| Crystal | System | Method | Remark | C_Q(¹¹⁵In) [MHz] |
|---|---|---|---|---|
| non-crystalline In-Ga oxide of metal composition In:Ga = 2:1 | In atom (bonded to 5 O; to 6 O without the defect; 2.28 Å from the defect) at an O vacancy (charge 0; the missing O was bonded to 3 In; nearest metals In at 1.6 Å, In at 1.9 Å, In at 2.3 Å, In at 3.3 Å and In at 3.5 Å) | HSE06 on r²SCAN geometries | such values missed their lab check, which had only other elements; a learned potential made the glass | -109 |